crystal, system, functional, remark, isotropic ²⁹Si hyperfine parameter A_iso [MHz], anisotropic part b of the silicon-29 hyperfine interaction (where A∥ = a + 2b) [MHz]
diamond cubic Si, "As_Si-N_i associate, charge +1, spin 1/2, about C1 symmetry, nucleus: Si with 4 Si at 2.33 to 2.36 Å, 3.72 Å from the atom with the most spin, the higher in isotropic coupling's size of 2 such", HSE, this charge is never the stable one; the isotropic part lacks core polarization, -25.5, -3.54